## bare NiSi(010), in the setting Pnma, whose b is the shortest axis, surface Ni atom (bonded to 4 Si, and to Cl of the adsorbate; 0.2 Å above the adsorbate-free surface's top heavy atom) beside reacted SiH2Cl2 (split into ClH2Si (on Ni and Si) and Cl (on Si)), coverage 0.89 per nm²
r²SCAN+rVV10 results
remark: the thin slab distorts; the surface is metastable, as it has a lower form; other products may be lower
smallest bond length d(Ni–Si): 2.22 Å
distance from Ni to its farthest bonded Si neighbor: 2.35 Å
Ni–Cl bond length to the adsorbate: 2.45 Å